* BaSrCa4P2Sb2 [I4mm]: PBE0-1/3 calculated band gap 3.34 eV
* InGaP2 [Cm]: mTASK calculated minimum vertical band gap 2.305 eV [measured: Ga0.5In0.5P (alloy, F-43m): band gap 1.98 eV]
* AlCu2Ni [I4/mmm]: r2SCAN density of states within about 0.2 eV of the Fermi energy 0.412 states/eV per atom, average electron speed at the Fermi level 7.190 10⁵ m/s
* Y2Cr2C3 [C2/m], (010) surface, 5.0 Å film: HSE06 (remark: doubtful: it includes the strain energy of another functional's geometry) surface energy γ 2.02 J m⁻²
* Al6Fe [Cmcm], tantalum atom occupying an aluminum lattice site (Ta_Al) (site 2 of 3), 1-in-24 replacement: MS-B86bl (remark: doubtful: it includes the strain energy of another functional's geometry) energy of substitution -0.02 eV
* AlCoTi [Cmcm], (100) surface, film thickness 7.7 Å: HSE06 calculated band gap 0.00 eV
* Ta2Ru3 [I4/mmm], (110) surface, 4.5 Å film: r2SCAN average nearest-neighbor distance 2.497 Å, z_max − z_min of the slab's atomic positions 2.325 Å, minimum nearest-neighbour distance 2.467 Å
* Cd2Hg2STe3 [R3m], (11-20) surface, 9.0 Å film: r2SCAN average nearest-neighbor distance 2.670 Å, z_max − z_min of the slab's atomic positions 7.611 Å, minimum nearest-neighbour distance 2.456 Å
* Cd2GeP4Pb [I-4]: HSE06 formation enthalpy -0.04 eV per atom
* Mo2GaC [R3m], (11-20) surface, 6.0 Å film: PBEsol density of states within about 0.2 eV of the Fermi energy 0.865 states/eV per atom
* BrHHfS, tantalum atom occupying a hafnium lattice site (Ta_Hf) in a sheet, 1-in-9 replacement: LDA net spin magnetic moment per cell 1 Bohr magnetons, maximum local spin moment 0.464 Bohr magnetons
* GePdSe3 [C2/m], gallium atom occupying a germanium lattice site (Ga_Ge), 1-in-6 replacement: r2SCAN+rVV10 a-axis lattice constant 14.62 Å, b 3.646 Å, c-axis length 9.351 Å, average distance from the dopant site to its 4 nearest neighbors 2.401 Å, relative change in mean atomic volume -1.572 %
* Mn8NbRu3 [P3m1], neutral manganese vacancy defect (v_Mn) (site 1 of 4), 36 atoms per supercell, pure elements as reference: r2SCAN (remark: doubtful: the reference from which the result counts may be unsound) ΔEf 2.06 eV
* CsVSSe2 [P-1]: LDA net spin moment 0.15 μB per atom
* hexagonal SnTi3, copper atom occupying a tin lattice site (Cu_Sn), 1-in-6 replacement: r2SCAN+SOC energy of substitution 1.52 eV
* Ga4In4Se7Te [Pm], zinc atom occupying an indium lattice site (Zn_In) (site 1 of 4), 1-in-8 replacement: r2SCAN+D3(BJ) energy of substitution 0.67 eV